Simulation summary

formula, case, theory, remark, result
CH3CH2OH* → CH2CH2OH* + H* on Cp-precovered Ru(0001) (1.9 Cp/nm²), in-plane cell area 1.59 nm², rev-vdW-DF2, this method missed its lab check on clean surfaces' barriers, activation barrier relative to the adsorbed reactant 0.73 eV; reverse activation energy relative to the separately adsorbed products 0.95 eV
the reaction MoO2Cl2* → MoOCl2* + O* on Si-terminated Mo3Si(110) precovered with 8.9 Si per nm², 1.35 nm² cell, r2SCAN+rVV10//rev-vdW-DF2, the same calculation in rev-vdW-DF2 missed its lab check on clean surfaces' barriers; an adsorbed state may be short-lived, activation barrier relative to the adsorbed reactant 0.54 eV
reaction ZrCp2Cl2* → ZrCpCl2* + (Cp)* on Si-terminated ZrSi2(021) (axes c < a < b), -, rev-vdW-DF2, "this method missed its lab check; the barrier may be far too high, as the path may not begin at the reactant's lowest pose; the saddle is mainly another motion than the bond's breaking", activation barrier relative to the adsorbed reactant 0.94 eV; apparent activation energy relative to the gas-phase reactant -0.16 eV
Al(CH3)3Cl* → Al(CH3)3* + Cl* on the Al-terminated Ni2Al3(10-11) surface, -, RPBE//rev-vdW-DF2, the saddle has no imaginary mode on a rigid slab; an earlier saddle may be higher, activation barrier relative to the adsorbed reactant 0.47 eV